r²SCAN+rVV10 gives the (001) surface of monoclinic Sc5Co2 (C2/c) (t_film = 12.6 Å) an electronic DOS in a window of about ±0.2 eV centered on the Fermi energy of 1.004 states/eV per atom.

HISS gives a two-dimensional (2D) nanosheet of monoclinic TaMo2S3Se3 (Cm) (2 monolayers) an electronic DOS in a window of about ±0.2 eV centered on the Fermi energy of 0.230 states/eV per atom.

r²SCAN+rVV10 predicts that monoclinic PdNb2S2Se4 (C2/m) has an electronic DOS in a window of about ±0.2 eV centered on the Fermi energy of 0.157 states/eV per atom.

rVV10 predicts that a two-dimensional (2D) nanosheet of orthorhombic TaGeTe4 (Cmc2_1) (2 monolayers) has an electronic DOS in a window of about ±0.2 eV centered on the Fermi energy of 0.491 states/eV per atom.

DFT-LDA predicts that tetragonal Sr4Mg3Ag (P4/mmm) has an electronic DOS in a window of about ±0.2 eV centered on the Fermi energy of 0.760 states/eV per atom.

GGA-PBEsol gives the (11-20) surface of hexagonal Ca2AgAuAs2 (P-6m2) (t_film = 6.6 Å) an electronic DOS in a window of about ±0.2 eV centered on the Fermi energy of 0.172 states/eV per atom.

GGA-PBEsol predicts that the (100) surface of orthorhombic BaGa2Al4 (Cmmm) (t_film = 9.0 Å) (remark: doubtful) has an electronic DOS in a window of about ±0.2 eV centered on the Fermi energy of 0.460 states/eV per atom.

r²SCAN gives the (100) surface of orthorhombic TiRhSi (Pnma) (t_film = 6.2 Å) an electronic DOS in a window of about ±0.2 eV centered on the Fermi energy of 0.575 states/eV per atom.

DFT-LDA predicts that the (100) surface of tetragonal Hf2Ga5 (P4/mbm) (t_film = 14.0 Å) has an electronic DOS in a window of about ±0.2 eV centered on the Fermi energy of 0.688 states/eV per atom.

GGA-PBEsol gives the (001) surface of VFePt2 (Pmmn) (9.4 Å film) (remark: doubtful) an electronic DOS in a window of about ±0.2 eV centered on the Fermi energy of 0.878 states/eV per atom, a spin polarization ratio near the Fermi energy of -39.51 % and a largest atomic spin magnetic moment of 2.671 Bohr magnetons.

r²SCAN gives tetragonal LaMnFeSi2 (I-4m2) an electronic DOS in a window of about ±0.2 eV centered on the Fermi energy of 0.592 states/eV per atom, a spin polarization ratio near the Fermi energy of -39.25 % and a largest atomic spin magnetic moment of 3.597 Bohr magnetons.

DFT-LDA gives the (110) surface of tetragonal Mg8La (I4/mmm) (t_film = 20.3 Å) an electronic DOS in a window of about ±0.2 eV centered on the Fermi energy of 0.559 states/eV per atom.

r²SCAN+rVV10 gives the (100) surface of Co2Pt3Ni4 (C2/m) (10.4 Å film) an electronic DOS in a window of about ±0.2 eV centered on the Fermi energy of 0.828 states/eV per atom, a spin polarization ratio near the Fermi energy of -67.20 % and a largest atomic spin magnetic moment of 2.231 Bohr magnetons.

GGA-PBEsol predicts that the (101) surface of Zr5Ga3 (I4/mcm) (11.9 Å film) has an electronic DOS in a window of about ±0.2 eV centered on the Fermi energy of 1.204 states/eV per atom.

r²SCAN predicts that the (110) surface of tetragonal La4AgIn (P4/mmm) (t_film = 5.5 Å) has an electronic DOS in a window of about ±0.2 eV centered on the Fermi energy of 1.033 states/eV per atom.

GGA-PBEsol predicts that the (110) surface of HfZrCoNi (Amm2) (3.8 Å film) has an electronic DOS in a window of about ±0.2 eV centered on the Fermi energy of 1.095 states/eV per atom.